polar orthorhombic (Pca21) HfO2 with La on 6.25% of the cation sites and compensating vacancies on 1.56% of the O sites, (111) film at -2% biaxial strain, one quasi-random Hf30La2O63 cell by r2SCAN (remark: not checked against measurements) → calculated band gap (counting any defect levels) 4.21 eV